crystal  case  functional  remark  result
amorphous InHfO_x with In/Hf = 5/1 (atomic ratio)  -  HISS  a learned potential made the glass; not checked against measurements; larger cells give narrower gaps  computed band gap counting localised tail states as part of the bands 3.42 eV
surface reaction CH3OH(ads) + F(ads) → CH3O(ads) + HF(ads) on Ir(111)  -  rev-vdW-DF2  not checked against measurements  reaction energy with each species adsorbed separately 0.24 eV
Ge(111), with one Cl on each top Ge atom  etch step (*Ge)GeCl3 → *GeCl + GeCl2(g) (GeCl2 leaving; once the site has reacted with 2 HCl), 1.25 nm² cell  HSE06-D3(BJ)//r2SCAN+rVV10 with a ωB97M-V cluster correction  not checked against measurements; includes the strain of a crowded layer  energy of reaction to the adsorbed products, desorption energy not included -0.56 eV
gaseous RhF(CO)3  name: tricarbonylfluororhodium  ωB97M-V without VV10//ωB97X-D3(BJ)  not checked against measurements  mean static electronic polarizability volume α′ 11.5 Å³
decomposition of adsorbed CH2NC to adsorbed CH2 and adsorbed CN on Ni/Si-terminated NiSi(111)  -  r2SCAN+rVV10//rev-vdW-DF2  the same calculation in rev-vdW-DF2 missed its lab check; the surface itself rearranges  forward barrier Ea,fwd, referenced to the adsorbed reactant 1.52 eV
underdense amorphous InGaZnO4 of density 5.24 g/cm³  O atom (bonded to 2 Ga and 1 Zn at 1.84 to 2.02 Å), defect-free, melt-quenched sample 7  r2SCAN with semicore states  such values missed their lab check; a learned potential made the glass  C_Q (e²qQ/h) of ¹⁷O 5.34 MHz
monoclinic (P21/c) HfO2 with Si on 6.25% of the cation sites, the dopants successively filling adjacent cation planes perpendicular to the polar phase's b axis  unstrained Hf30Si2O64 supercell  r2SCAN+rVV10  not checked against measurements  computed E_gap (counting any defect levels) 4.69 eV
the reactant complex of the gas-phase abstraction WO2Cl2 + H → WO2Cl + HCl  doublet  ωB97X-D3(BJ)  -  entropy change from the isolated reactants at 298 K and 1 bar -63.4 J/(mol K); net Hirshfeld charge on the first reactant moiety -0.03 e; integrated spin density on the atoms of reactant 1 0.06
H⁺ attached to O at the 180° (010) DW in polar o-phase HfO2 (Pca2_1)  Pbca-type wall with reversed tetragonal displacements and in-register polar layers, defect of charge +1 at fractional coordinates (0.25, 0.25, 0.25) of the nonpolar parent, 4-fold oxygen site, wall area per defect 53 Å²  HSE06 on r2SCAN+rVV10 geometries  not checked against measurements; the proton changes its anion as the wall passes; uncorrected for its images' field, which can attract the wall; the defect changes its form as the wall passes  energy difference between the two domains (absolute value) 0.002 eV
gas-phase reaction Mo(iPrCp)2H2 + NH3 → Mo(iPrCp)2H(NH2) + H2  -  PBE0-D3(BJ)  not checked against measurements  heat of reaction at 298 K (ΔH, negative if exothermic) 72.3 kJ/mol; reaction entropy at a temperature of 298 K and a pressure of 1 bar -37 J/(mol K)
Mo(110), with half a layer of O in threefold hollows (2×1)  -  r2SCAN+rVV10  -  work function φ 5.18 eV
SiH3(NiPr2) adsorbed on the bare (111) facet of Rh  coverage 1.01 × 10¹⁴ cm⁻², molecular state  r2SCAN+rVV10  at best metastable, as a reacted form is lower in r2SCAN+rVV10  net Bader charge of the adsorbate 0.01 e; ΔΦ_ads -0.53 eV